Computed values

1. CuPTe3 (P42/mnm): MACE-MPA-0 (machine-learned potential) formation energy per atom 0.0 eV/atom
2. monoclinic Cu-Zn compound Cu$_{9}$Zn$_{2}$ (No. 12): MACE-MPA-0 (machine-learned potential) lowest ω$_{opt}$(Γ) (< 0 if imaginary) 100.6 cm-1
3. RuCoCuAl (P4mm), +6.75% shear strain between [001] and [110]: PBEsol ⟨d$_{NN}$⟩ 2.395 angstrom, shortest center-to-vertex distance in the Al coordination polyhedron 2.384 angstrom, maximum first-shell Al–neighbour separation r$_{max}$ 3.006 angstrom
4. LuCuMgAs2 (P3m1): r2SCAN+D3(BJ) (remark: doubtful: it includes the strain energy of another functional's geometry) formation energy per atom -0.9 eV/atom